Computed values

Ge₂Mg₆Si (space group Immm, #71) / DFT (r2SCAN) / net moment 0.00 μB/atom
CsLiTe₂Zn (space group I4̄m2, #119) / r2SCAN+rVV10 / bulk modulus 25 GPa
stannite-type CuInS₄Zn₂ / DFT (r2SCAN) / bulk modulus 76 GPa
InY₂ (space group P6₃/mmc, #194) / DFT (r2SCAN) / bulk modulus 57 GPa
CoRu7 (space group P-6m2), no spin / DFT (r2SCAN) / shear modulus 181 GPa / Young's modulus 459 GPa
Ga₂GeMgN₄ (space group Pmn2₁, #31) / DFT (r2SCAN) / density 5.26 g/cm³ / energy above competing phases 4 meV/atom / cohesive energy 4.49 eV/atom
Ba2NF (space group R-3m) / AFQMC on cohesion (with the RPA's size correction) / cohesive energy by AFQMC 4.295 eV per atom / share of the cohesive energy that comes from correlation 45 %
CuPSr (space group P6₃/mmc, #194) / DFT (r2SCAN) / net moment 0.00 μB/atom
NSc₂Sn (space group P6₃/mmc, #194), (101̄2) face / r2SCAN+rVV10 / surface energy 1.62 J/m2
C₃Hf₈N₄ (space group C2/m, #12) / DFT (r2SCAN) / energy of formation -1.50 eV/atom
Mn2CoAl2B2 (space group Cmmm), (061) surface / DFT (r2SCAN) / surface energy 1.99 J/m2
Cu₄P₃Se₄ (space group P1̄, #2) / derived from DFT (r2SCAN) / band gap of the r2SCAN run from which G0W0 starts 1.07 eV
C₂TaTi₃ (space group R3̄m, #166) / DFT (r2SCAN) / net moment 0.00 μB/atom
AlCuGeSe₄ (space group I4̄, #82) / r2SCAN+rVV10 / volume 22.9 Å³/atom
GeInTe (space group R3̄m, #166) / the RPA on the volume (on r2SCAN's orbitals) / volume by the RPA 30.63 Å³ per atom
BiNa₃O₄ (space group P2/c, #13), gap: HSE06, wavelength: 589, thickness: 500 / r2SCAN with independent particles and HSE06's gap / spread of the onset of absorption between polarisations 0.21 eV / absorption coefficient at 589 nm 0.00 per μm / limiting solar efficiency of a film 500 nm thick 6.1 % / electronic permittivity by independent particles 3.67